Computed values

Formula, Symmetry, System, Method, Calculated smallest direct gap [eV], Median energy of the optical transitions [eV]
Mg2Zn2S2TeSe, Pm, on the lattice of Mg2Cd2S2TeSe, SOGGA11-X, 3.579, 8.200